Computed values

Compound & Symmetry & Case & Functional & Remark & Result & experiment \\
\hline
TaReSi & P-62m & - & LDA & - & density of states within about 0.2 eV of the Fermi level 0.680 states/eV per atom & - \\
InAl$_{7}$As$_{8}$ & R3m & gallium atom occupying an aluminum lattice site (Ga$_{Al}$) (site 2 of 7), site fraction 1/21 & PBEsol & - & substitution energy 0.27 eV & - \\
Fe$_{2}$RhPd & P4/mmm & platinum atom occupying a palladium lattice site (Pt$_{Pd}$), site fraction 1/8 & HSE06 & - & density of states within about 0.4 eV of the Fermi level 0.343 states/eV per atom; net spin moment of the cell 0.000 μB; largest spin moment on one atom 3.648 μB & - \\
Al3In2As2Sb3 & Cm & - & HSE06 & doubtful: it includes the strain energy of another functional's geometry & energy of mixing from In5As2Sb3 and Al5As2Sb3 in the Cm structure 0.198 meV/atom & - \\
pyrochlore lanthanum stannate & - & scandium atom occupying a tin lattice site (Sc$_{Sn}$), site fraction 1/8 & r2SCAN & - & lattice constant a 10.73 Å; mean distance from the doped site to its 6 nearest neighbours 2.125 Å; change in volume per atom 0.133 % & - \\
Ti2Rh & I4/mmm & Ca substituting for Rh, 20% Ca & LDA & - & density of states within about 0.4 eV of the Fermi level 0.979 states/eV per atom & - \\
Sr$_{2}$MgS$_{3}$ (10-10) & P-3m1 & 14.0 Å slab & PBEsol+D3(BJ) & - & ionization potential 4.37 eV & - \\
CoNiInSb & Pmma & neutral B interstitial, 32-atom cell & HSE06 & doubtful & net spin moment of the cell 11.09 μB & - \\
AgInSe2 & R-3m & Hg substituting for In, 1 in 7 & LDA & - & computed gap between filled and empty levels 0.000 eV & - \\
alpha-arsenic(III) telluride & C2/m & scandium atom occupying an arsenic lattice site (Sc$_{As}$) (6-fold site), site fraction 1/12 & r²SCAN+D3(BJ) & - & computed widest gap near the Fermi level 0.675 eV; computed gap between filled and empty levels 0.675 eV & undoped As2Te3 (monoclinic, C2/m): band gap = 1.0 eV (0 K) \\
LaCu2Bi2S2O4 & C2/m & Cl substituting for S, 1 in 8 & r²SCAN+D3(BJ)-ATM & - & density of states within about 0.4 eV of the Fermi level 0.275 states/eV per atom & - \\
Mg$_{2}$Ti$_{3}$In & Amm2 & - & PBEsol & - & energy of formation 0.09 eV per atom & - \\
InGa$_{3}$Se$_{4}$ & - & sheet & SCAN & - & computed widest gap near the Fermi level 2.078 eV; computed gap between filled and empty levels 2.078 eV & - \\
Ti8Si & I4/mmm & - & r2SCAN & - & density of states within about 0.2 eV of the Fermi level 1.163 states/eV per atom & - \\
Nb6WC2N5 & P1 & neutral C-on-N antisite (site 2 of 5), 28-atom cell & PBEsol & - & density of states within about 0.4 eV of the Fermi level 0.351 states/eV per atom & - \\
Zr$_{3}$Ni$_{4}$SiGe$_{3}$ & Imm2 & - & r2SCAN & - & density 7.703 g/cm³; mean distance to the nearest neighbour 2.472 Å; lattice constant a 3.907 Å; lattice constant b 12.88 Å; lattice constant c 6.462 Å; mean distance from Ge to its 6 nearest neighbours 2.477 Å & - \\